Calculated properties

One impact of a neutral 25 eV Br atom on adsorbate-free buckled-dimer Si(100)-p(2×2) surface (normally incident, aimed 1.79 Å from a top-layer Si atom and 0.84 Å from one 1.4 Å deep, substrate temperature 0 K, depths relative to the highest substrate atom, negative above it) was studied in r2SCAN molecular dynamics (remark: one trajectory, not a mean), where its r(projectile–nearest atom) at t = 1.1 fs equals 3.94 Å, its r(projectile–nearest atom) at t = 9.1 fs equals 3.39 Å, its r(projectile–nearest atom) at t = 17 fs equals 2.85 Å, its r(projectile–nearest atom) at t = 24.8 fs equals 2.36 Å, its r(projectile–nearest atom) at t = 32.6 fs equals 1.96 Å and its r(projectile–nearest atom) at t = 38.5 fs equals 1.87 Å.